Q: What does GGA-PBEsol give for ZnPbSSe (P3m1, #156)?
A: The theoretical density is 5.795 g/cm³, the mean nearest-neighbour (NN) spacing is 2.485 angstrom, the unit cell dimension a is 4.027 angstrom, the lattice parameter c is 7.828 angstrom and the average Zn-site bond length (4 nearest neighbors) is 2.426 angstrom.

Q: What does GGA-PBE give for AuCd₄ (Ccce, #68)?
A: The theoretical density is 9.056 g/cm³, the mean nearest-neighbour (NN) spacing is 2.846 angstrom, the unit cell dimension a is 5.936 angstrom, the lattice parameter b is 12.75 angstrom, the lattice parameter c is 6.268 angstrom and the average Cd-site bond length (4 nearest neighbors) is 2.936 angstrom.

Task: estimate the r²SCAN result for Y₃AlN₄ (Pm, #6).
Answer: theoretical density 4.633 g/cm³, mean nearest-neighbour (NN) spacing 2.087 angstrom, unit cell dimension a 5.090 angstrom, lattice parameter b 3.725 angstrom, lattice parameter c 6.611 angstrom and lattice parameter β (conventional cell) 90.04 degrees

Q: What does GGA-PBEsol give for NiTi2 (Fm-3m)?
A: The theoretical density is 5.343 g/cm³, the mean nearest-neighbour (NN) spacing is 2.498 angstrom, the unit cell dimension a is 5.769 angstrom and the average Ti-site bond length (4 nearest neighbors) is 2.498 angstrom.

Task: estimate the GGA-PBEsol result for TeMoO₆ (P4mm, #99).
Answer: theoretical density 4.854 g/cm³, mean nearest-neighbour (NN) spacing 1.850 angstrom, unit cell dimension a 5.331 angstrom and average Te-site bond length (5 nearest neighbors) 1.903 angstrom

Q: What does GGA-PBEsol give for LiBaP (P-6m2, #187)?
A: The theoretical density is 3.933 g/cm³, the mean nearest-neighbour (NN) spacing is 2.809 angstrom, the unit cell dimension a is 4.380 angstrom, the lattice parameter c is 4.454 angstrom and the average P-site bond length (3 nearest neighbors) is 2.529 angstrom.

Q: What does r²SCAN+D3(BJ) give for TaNbS₃Se (P3m1, #156)?
A: The theoretical density is 6.163 g/cm³, the mean nearest-neighbour (NN) spacing is 2.488 angstrom, the unit cell dimension a is 3.355 angstrom, the lattice parameter c is 12.41 angstrom and the average Nb-site bond length (6 nearest neighbors) is 2.525 angstrom.

Task: estimate the GGA-PBE result for Y₂LuScO₆ (R3, #146) (R3 atomic arrangement with 54% mixed pairs).
Answer: theoretical density 5.984 g/cm³, mean nearest-neighbour (NN) spacing 2.158 angstrom, unit cell dimension a 5.650 angstrom and lattice parameter c 29.74 angstrom

Q: What does r²SCAN give for CdZnO2 (Cm) (Cm order with 50% unlike pairs)?
A: The theoretical density is 6.198 g/cm³ and the mean nearest-neighbour (NN) spacing is 2.021 angstrom.

Task: estimate the GGA-PBEsol result for NaCdSb (P4/nmm, #129).
Answer: theoretical density 5.306 g/cm³, mean nearest-neighbour (NN) spacing 3.018 angstrom, unit cell dimension a 4.594 angstrom, lattice parameter c 7.628 angstrom and average Na-site bond length (9 nearest neighbors) 3.387 angstrom

Task: estimate the GGA-PBEsol result for Ca2BeF6 (Immm).
Answer: theoretical density 3.141 g/cm³, mean nearest-neighbour (NN) spacing 1.932 angstrom, unit cell dimension a 4.253 angstrom, lattice parameter b 5.172 angstrom, lattice parameter c 9.765 angstrom and average Be-site bond length (8 nearest neighbors) 2.102 angstrom

Task: estimate the GGA-PBEsol result for Pb₂SnCd₂Se₅ (R3m, #160).
Answer: theoretical density 7.556 g/cm³, mean nearest-neighbour (NN) spacing 2.897 angstrom, unit cell dimension a 4.167 angstrom, lattice parameter c 50.55 angstrom and average Se-site bond length (6 nearest neighbors) 2.940 angstrom